Computed values

compound	space group	functional	energy of formation [eV per atom]
ZrTa3Si4	Pmm2	PET-MAD-S 1.6 (machine-learned potential)	-0.30
PbSb$_2$P$_2$I$_2$	R3m	PET-MAD-S 1.6 (machine-learned potential)	0.08
SnZnO$_2$	P4mm	rVV10	-1.28
KInSn	F$\bar{4}$3m	PET-MAD-S 1.6 (machine-learned potential)	-0.18
CoNi2Pt	P2/m	PBEsol	-0.02
SrRuO$_3$	P4/mbm	MACE-MPA-0 (machine-learned potential)	-1.91
CsLiClI	R3m	PBE	-1.58
TiCoAgAl	P4mm	MACE-MPA-0 (machine-learned potential)	-0.29